Simulation summary

Crystal & Case & Method & Remark & Specific resistance added to the clean boundary's [fΩ m²] & Specific resistance [fΩ m²] & Mean electron reflection probability [%] & Landauer conductance per area [×10¹⁵ S/m²] \\
\hline
O-doped (10-13)[1-210] symmetric tilt grain boundary in hcp Ru & interstitial, 2.25 solute atoms per nm² & LAK + Landauer transport & the same calculation in r2SCAN missed its lab check on pure metals' clean boundaries; may not be converged & 0.104 & 0.423 & 42.7 & 1.010 \\
N at the Σ3 (112)[1-10] symmetric tilt grain boundary (coherent twin) in bcc Mo & interstitial, 2.74 solute atoms per nm² & PBEsol + Landauer transport & the same calculation in r2SCAN missed its lab check on pure metals' clean boundaries & 0.12 & 0.762 & 48.6 & 0.6374 \\
fluorine at a Σ5 coincidence-site-lattice symmetric tilt boundary in fcc Ir, (310) plane and [001] tilt axis & substituting for Ir, 4.28 solute atoms per nm² & PBEsol + spin-orbit coupling + Landauer transport & the same calculation in r2SCAN missed its lab check on pure metals' clean boundaries; the solute changed the boundary's structure; the functionals differ widely on the added resistance; may not be converged & 0.015 & 0.841 & 62.1 & 0.7385 \\
Mg_Ni substitution at the Σ3 (112)[1-10] STGB in CsCl-type NiAl & 4.98 solute atoms per nm² & PBEsol + Landauer transport & the same calculation in r2SCAN missed its lab check on pure metals' clean boundaries; the solute changed the boundary's structure; may not be converged & 0.114 & 0.394 & 29.3 & 0.7431 \\